{"compound": "α-cristobalite SiO2(101) with 4.9 single silanols per nm²", "system": "N atom (in C7H13HfN2; bonded to 2 H and Hf; accepting an H bond from O) of the adsorbed product of the step O-Hf(C5H5)(NMe2)2* + NH3 → O-Hf(C5H5)(NH2)(NMe2)* + HNMe2 (earlier: HfCp(NMe2)3 binds at O-H and loses NMe2 as HNMe2), coverage 0.61 per nm²", "method": "r2SCAN ΔSCF on r2SCAN+rVV10 geometries", "remark": "its lab check passed, but had no case like this; the product may have lower forms", "N 1s BE (vs. E_vac of the adsorbate-free surface, one-point calibration to experiment) [eV]": 403.80}
{"compound": "amorphous InGaZnO4 (a-InGaZnO4)", "system": "In atom (neighbours O at 2.08, 2.12, 2.21 and 2.23 Å; nearest metal Zn at 2.84 Å; 1.8 Å from the defect) with the most spin in its sphere at an O vacancy (charge +1; the missing O was bonded to 3 In and 1 Zn; nearest metals In at 1.8 Å, Zn at 1.9 Å, In at 2.5 Å, In at 2.6 Å and Ga at 3.5 Å)", "method": "HSE06 on r2SCAN geometries", "remark": "not checked against measurements; a learned potential made the glass; this method's Ga and In couplings were 30 to 70% too small in two measured radicals; the isotropic part lacks core polarization; this form is never the stable one in HSE06", "isotropic part of the ¹¹⁵In hyperfine tensor [MHz]": 3223, "¹¹⁵In hyperfine interaction along the principal axis of weakest coupling [MHz]": 3117, "¹¹⁵In hyperfine coupling tensor principal component (intermediate in magnitude) [MHz]": 3119, "principal hyperfine parameter Aii of ¹¹⁵In (largest in magnitude) [MHz]": 3433}